Computed values

DFT (r2SCAN) gives ScTiH4 (space group P4/mmm, no. 123) a volume per atom of 8.1 Å3/atom.
DFT (r2SCAN) gives Cu3Zn2Ga (space group P4/mmm, no. 123) a total magnetic moment per atom of 0.00 μB/atom.
r²SCAN+rVV10 gives TmTh2Pt2AgSn3 (space group P3m1, no. 156) a rigidity modulus of 45 GPa and a Young's modulus of 118 GPa.
DFT (r2SCAN) gives Ba12Hf6Zr5TiO36 (space group P4/mmm) a total magnetic moment per atom of 0.00 μB/atom.
DFT (r2SCAN) gives the (201) MgPt2Be2 surface (space group P4/mbm, no. 127) a specific surface energy of 1.72 J/m2.
DFT (r2SCAN) gives ordered Ga1.5Al0.5O3 (space group P-1, no. 2) a total magnetic moment per atom of 0.00 μB/atom.
G0W0@r²SCAN, with spin-orbit coupling where it matters, averaged at 300 K, over all directions gives ZnGeF6 (zinc fluorogermanate) (space group Fm-3m, no. 225) (start: r²SCAN, carriers: electrons) a mean G₀W₀ electron effective mass of 0.48 m0.
DFT (r2SCAN) gives the (010) ordered Sn0.75Ge0.25O2 surface (space group Immm, no. 71) a specific surface energy of 1.23 J/m2.
G0W0@r²SCAN gives Ba2ScHfO6 (space group Fm-3m, no. 225) a quasiparticle band narrowing at the Fermi energy (G₀W₀ on top of r²SCAN) of 5 %, an occupied bandwidth from G₀W₀ on top of r²SCAN of 4.23 eV and a G0W0 quasiparticle weight at the Fermi level (r2SCAN starting point) of 0.46.
optB86b-vdW predicts that Pd2Hg (space group P-3m1, no. 164) has a formation energy from the elements of -0.05 eV/atom.
phonons alone in r²SCAN, at 300 K predicts that La4Ni5Cu2 (space group P2/m, no. 10) has an electron MFP at 300 K from r²SCAN of 5.9 nm.
DD-RSH-CAM with spin-orbit coupling gives AlRhO3 (space group P6_3/mmc, no. 194) a calculated VBM–CBM gap of 4.84 eV.